| Compound | Symmetry | Case | Method | Remark | Result |
|---|---|---|---|---|---|
| polar orthorhombic (Pca21) HfO2 with Sc on 6.25% of the cation sites and compensating vacancies on 1.56% of the O sites | - | clamped to the polar phase's (111) plane at -2% biaxial strain, in its own lowest orientation, one quasi-random Hf30Sc2O63 cell | HSE06 on r2SCAN+rVV10 geometries | not checked against measurements | theoretical E_gap (counting any defect levels) 5.02 eV |
| amorphous In-Ga-Zn oxide (In:Ga:Zn = 1:4:1) | - | Ga atom (bonded to 5 O; to 4 O without the defect; 3.55 Å from the defect) at interstitial H (charge -1; as a hydroxyl; nearest metals Ga at 2.4 Å, Ga at 2.5 Å, Ga at 2.6 Å, Ga at 3.0 Å and In at 3.1 Å) | LAK on r2SCAN geometries | such values missed their lab check; a learned potential made the glass; metals trap two of the electrons, and in HSE06 such forms are almost never as stable as charge +1 | ⁷¹Ga quadrupolar coupling constant C_Q 15.0 MHz |
| HI adsorbed on the Mo(110) surface precovered with 1.7 × 10^14 C6H6/cm² | - | 1.75 nm² surface supercell | r2SCAN+rVV10//rev-vdW-DF2 | the same calculation in rev-vdW-DF2 missed its lab check on clean surfaces | ΔE_ads (negative for stable adsorption) -0.97 eV |
| interstitial hydrogen near the interface between amorphous SiO2 and monolayer MoS2 | - | ML MoS2, d = 0.4 Å from interface 1, coordinated by 1 O for q = +1 and by 1 S for q = -1 | HSE06+D3(BJ) | one site in one model | net spin magnetic moment in charge state 0 1 μ_B; d_min of the H atom (bond to S, q = 0) 1.377 angstrom; q_IAO(H), charge state 0 0.09 e; maximum on-site spin moment from Hirshfeld partitioning, on Mo, charge state 0 0.67 μ_B |
| HfZrO4 | Pc | Al on Hf's site next to Y on Zr's site, polar orthorhombic phase, Hf and Zr in alternate (001) planes, charge -2, atom: Y with 8 O at 2.13 to 3.04 Å, part of the defect | r2SCAN ΔSCF | such values missed their lab check, which had only other elements | ΔE_B(Y 3d) relative to Y_Hf (q = -1) -0.03 eV; initial-state component of the Y 3d XPS chemical shift, referenced to yttrium substituting for hafnium in the -1 charge state -0.04 eV; final-state component of the Y 3d CLS (vs. Y_Hf with q = -1) 0.01 eV |
| the reaction TiO(CH3CH(CH3)O)2* → TiO(CH3CH(CH3)O)* + CH3CH(CH3)O* on N/Ti-terminated TiN(100) | - | - | RPBE//rev-vdW-DF2 | this method puts whole depositions too far uphill | ΔE_rxn (species adsorbed separately) 1.07 eV |
| gaseous Ge(allyl)Cl3 | - | name: (allyl)trichlorogermane | G0W0@ωB97X-D3(BJ)//ωB97X-D3(BJ) | - | binding energy of the occupied level numbered 1 from the HOMO, degenerate sets counted once 10.1 eV; binding energy of the occupied level numbered 2 from the HOMO, degenerate sets counted once 11.9 eV; binding energy of the occupied level numbered 3 from the HOMO, degenerate sets counted once 12.0 eV; binding energy of the occupied level numbered 4 from the HOMO, degenerate sets counted once 12.5 eV; binding energy of the occupied level numbered 5 from the HOMO, degenerate sets counted once 13.3 eV; binding energy of the occupied level numbered 6 from the HOMO, degenerate sets counted once 13.8 eV |
| free-standing α-PbO2-type (Pbcn) SnO2(001) slab with 6 cation layers | - | indexed with a = 4.7 Å, b = 5.7 Å, c = 5.2 Å, (2×1) slab, each surface with 3 adsorbed HF per 54 Å² | r2SCAN on r2SCAN+rVV10 geometries | not checked against measurements; sensitive to the arrangement of H | magnitude of the vacuum-level offset between the two faces 0.00 eV |
| RhO(cod)* → Rh(cod)* + O* on the Rh(100) surface | - | cod: 1,5-cyclooctadiene | r2SCAN+rVV10//rev-vdW-DF2 | the same calculation in rev-vdW-DF2 missed its lab check; the saddle has no imaginary mode on a rigid slab | activation barrier relative to the adsorbed reactant 0.17 eV |
| wurtzite ZnS with 41.7% Cd on the cation sublattice | - | zero pressure, one Zn28Cd20S48 SQS | r2SCAN | not checked against measurements | lattice parameter a 3.951 angstrom; c-axis lattice constant 6.464 angstrom |
| Si2CN4 | Aea2 | lanthanum on the silicon site (La_Si) | HSE06 | this charge state isn't settled | nearest-neighbour La–N distance, charge state +3 2.30 angstrom; off-center distance of the La dopant, charge state +3 2.35 angstrom; nearest-neighbour La–N distance, charge state +1 2.30 angstrom; off-center distance of the La dopant, charge state +1 1.47 angstrom; nearest-neighbour La–N distance, charge state 0 2.31 angstrom; off-center distance of the La dopant, charge state 0 1.30 angstrom |
| CuAl2 | I4/mcm | free-standing 3.11 nm thick (110) film, 29 atomic layers, both faces Al-terminated and cut 1.35 Å above the next Al layer, with 4.9 H atoms/nm² adsorbed in an ordered layer on the top face, 300 K, current along [1-1-1] | r2SCAN | not checked against measurements | width-normalized ballistic conductance 26.6 G₀/nm; G_ballistic/A 0.664 ×10¹⁵ S/m²; ballistic conductance per unit area relative to bulk 0.695; fraction of bulk conductivity at the same constant scattering time 0.518; ballistic conductance ratio G/G_clean (same crystallographic direction) 0.842 |
| SiO2 on InGaZnO4 (both amorphous, model 2) | - | Si atom (bonded to 1 F at 1.58 Å and 3 O at 1.62 to 1.64 Å; bonded to the added F; 0.9 Å into the amorphous SiO2 from the interface) at an O vacancy with added 2 F (charge 0; at the interface) in a stack | PBEsol ΔSCF on HSE06 geometries | atoms' shifts narrowly missed their lab check; one small model of the interface; the frozen core made Si's shifts 12% too large in test molecules | Si 2p binding energy shift with respect to the same atom without the defect 0.55 eV; ΔE_B^initial(Si 2p) vs. the same atom without the defect 0.31 eV; final-state term of ΔE_B(Si 2p) relative to the same atom in the defect-free model 0.24 eV |
| BN | P63mc | wurtzite structure, in shear on (0001) along [1-100], other stresses relaxed | r2SCAN | - | strain energy at 21% shear strain 265.0 meV atom⁻¹; strain energy at 24.5% shear strain 350.8 meV atom⁻¹ |
| IrSi | Pnma | Zr dissolved, chemical potentials bounded by the elemental phases or spontaneous vacancy formation, competing compounds not considered | r2SCAN | this method missed its lab check; may not be converged with the cell's size; this route is in doubt | activation energy for Ir-vacancy-mediated diffusion at equilibrium under Ir-rich conditions, referenced to the most stable site 4.96 eV; equilibrium activation energy Q for diffusion via Ir vacancies in the Si-rich limit, measured from its lowest-energy site 2.30 eV |
| Si_C near the 4H-SiC(0001)/Al2O3 interface | - | distance 5.8 Å into the 4H-SiC layer from interface 2, 4H-SiC C-face (000-1) / Al2O3, site with 4 bonds to Si | TASK | one site in one model; the same calculation in HSE06 missed its lab check | effective U for charge state +1 0.50 eV |
| amorphous InGaZnO4 surface with 6.9 OH groups per nm² | - | gain peak (mostly the O-H stretch of weakly hydrogen-bonded OH bonded to two Zn) in the infrared difference spectrum (after less before, reacting groups only, field normal to the surface, 20 cm-1 line width) of the step O-H* + HfCl4 → O-HfCl3* + HCl, 1.2 nm² supercell | r2SCAN+rVV10 | such values missed their lab check in r2SCAN+rVV10; one small patch, and a learned potential made the glass; the product may have lower forms | harm. freq. 3718 1/cm |
| the reaction (CH3)2NNH2* → CH3N(CH2)NH2* + H* on Ru(0001) precovered with 2.9 PF3 per nm² | - | 1.02 nm² cell | harmonic transition-state theory on r2SCAN+rVV10//rev-vdW-DF2 | the same calculation in rev-vdW-DF2 missed its lab check on clean surfaces' barriers; any barrier to entering the layer is left out; may be too fast, as any rise to the separated fragments isn't counted | log10 of the probability of reaction per impinging gas molecule at 300 °C, provided the layer does not block it 0.0 |
| gas-phase oxidative addition Mo(EtCp)2 + Si2H6 → Mo(EtCp)2(SiH3)2 | - | - | transition-state theory with Eckart tunneling on ωB97M-V//ωB97X-D3(BJ) | this method missed its lab check on rates; needs a change of spin, so may be far slower; may be far slower at low pressure; a path in another spin may be far faster | log10 of the high-pressure-limit rate constant (cm³ molecule⁻¹ s⁻¹) for the triplet pathway at 100 °C -21.9; log10 of the high-pressure-limit rate constant (cm³ molecule⁻¹ s⁻¹) for the triplet pathway at 200 °C -20.5; log10 of the high-pressure-limit rate constant (cm³ molecule⁻¹ s⁻¹) for the triplet pathway at 300 °C -19.5; log10 of the high-pressure-limit rate constant (cm³ molecule⁻¹ s⁻¹) for the triplet pathway at 400 °C -18.8 |
| interstitial Ge in organosilicate glass (SiCOH) with a methyl-to-Si ratio of 1 | - | E_F − E_VBM = E_g/2 | PBEsol on r2SCAN geometries | not checked against measurements; the glass is a bond-switching model; no lower charge was tried | thermodynamically stable charge state 0.00 e |
| amorphous Ti42C17N41 with one Ti atom replaced by Ge | - | sample mean, one value per site | RPBE on r2SCAN geometries | not checked against measurements; a learned potential made the glass; some hops differ from the host atom's; sites were chosen for an easy hop of the host's atom | impurity–vacancy binding energy with a neighboring V_Ti (positive values mean attraction) 0.46 eV |
| one Mg atom on free-standing monolayer 1H-MoTe2 with one Mo vacancy | - | - | rev-vdW-DF2 on r2SCAN+rVV10 geometries | the same calculation in r2SCAN+rVV10 missed its lab check | binding energy at the most stable site, relative to the free atom (positive = bound) 2.98 eV; transition-state energy for penetration relative to the free atom -2.98 eV; ΔE at the most stable site, relative to an adatom on the defect-free sheet -2.70 eV; energy at the through-sheet saddle point with respect to an adatom on the defect-free sheet -2.70 eV |
| amorphous oxide of In and Zn in the atomic ratio 2:1 | - | O atom (bonded to 4 In; 2.95 Å from the defect) at an O vacancy with one H 2.5 Å away (charge -1; as H on metal; the missing O was bonded to 4 In; the metals nearest to the vacant site are In at 1.6 Å, In at 1.9 Å, In at 2.4 Å, In at 2.6 Å and Zn at 3.6 Å) | r2SCAN | such values missed their lab check; a learned potential made the glass; it may ionize in a larger cell; metals trap two of the electrons, and in HSE06 such forms are almost never as stable as charge +1 | ¹⁷O quadrupolar coupling constant C_Q -2.53 MHz; quadrupolar asymmetry parameter η_Q 0.84 |
| 2H-MoSe2 | - | vanadium on the molybdenum site | r2SCAN+rVV10 with HSE06 band edges | not converged with the cell's size; less sure for a partly filled d or f shell; this method missed its lab check | acceptor level (0/-) above E_v 0.33 eV; acceptor level (0/-) below E_c 1.07 eV |